Simulation summary

Co₃PtNi₂ (No. 10) (+1.5% uniaxial strain along [010]) was studied in HSE06, where its net magnetic moment μ equals 1.36 μ_B/atom.